{"compound": "α-quartz SiO2(0001) with 9.7 geminal silanols per nm², after adding 2.8 HCl per nm²", "system": "one impact of a neutral 50 eV Ar atom, incident along the normal, on a line that passes 1.88 Å from Cl 2.1 Å above the top and 0.48 Å from H 0.6 Å above the top, slab at 0 K, depths below the host's highest atom, negative above it", "method": "r2SCAN molecular dynamics", "remark": "one trajectory, not a mean", "distance from the projectile to its nearest atom (at 0.8 fs) [Å]": 3.71, "distance from the projectile to its nearest atom (at 5 fs) [Å]": 3.17, "distance from the projectile to its nearest atom (at 9.2 fs) [Å]": 2.68, "distance from the projectile to its nearest atom (at 13.4 fs) [Å]": 2.28, "distance from the projectile to its nearest atom (at 17.6 fs) [Å]": 2.06, "distance from the projectile to its nearest atom (at 22 fs) [Å]": 1.68}
{"compound": "Br-passivated 2×1 Si(100) surface with each dimer atom capped by a single Br", "system": "one impact of a neutral 5 eV Cl atom, impinging normally, impact parameters 0.93 Å (Br, 2.1 Å above the top) and 0.70 Å (Si, at the top), slab 0 K, depth below the host's uppermost atom, negative if above", "method": "r2SCAN molecular dynamics", "remark": "one trajectory, not a mean", "distance from the projectile to its nearest atom (at 75.3 fs) [Å]": 2.95, "distance from the projectile to its nearest atom (at 93.8 fs) [Å]": 2.95, "distance from the projectile to its nearest atom (at 133.1 fs) [Å]": 2.43, "distance from the projectile to its nearest atom (at 174.6 fs) [Å]": 2.74, "distance from the projectile to its nearest atom (at 195.1 fs) [Å]": 3.20, "distance from the projectile to its nearest atom (at 237 fs) [Å]": 4.17}
{"compound": "W(110) surface, bare before 14.2 O per nm² were added", "system": "one impact of a neutral 25 eV Ar atom, normally incident, aim offset 0.1 Å from the highest W atom, line passing O (1.2 Å above the top) at 1.59 Å and O (1.2 Å above the top) at 1.61 Å, slab 0 K, depth origin at the host's highest atom, increasing downward, negative above", "method": "r2SCAN molecular dynamics", "remark": "one trajectory, not a mean", "distance from the projectile to its nearest atom (at 1.2 fs) [Å]": 3.46, "distance from the projectile to its nearest atom (at 7.1 fs) [Å]": 2.90, "distance from the projectile to its nearest atom (at 13 fs) [Å]": 2.39, "distance from the projectile to its nearest atom (at 19.1 fs) [Å]": 2.03, "distance from the projectile to its nearest atom (at 27.2 fs) [Å]": 1.74, "distance from the projectile to its nearest atom (at 30.4 fs) [Å]": 1.66}
{"compound": "free monolayer of h-BN", "system": "one impact of a neutral 5 eV H atom, incident along the normal, on a line that passes 0.71 Å from B at the top and 0.73 Å from N at the top, slab at 0 K, depths below the host's highest atom, negative above it", "method": "r2SCAN molecular dynamics", "remark": "one trajectory, not a mean", "distance from the projectile to its nearest atom (at 14.2 fs) [Å]": 1.81, "distance from the projectile to its nearest atom (at 16.7 fs) [Å]": 2.44, "distance from the projectile to its nearest atom (at 19.1 fs) [Å]": 3.09}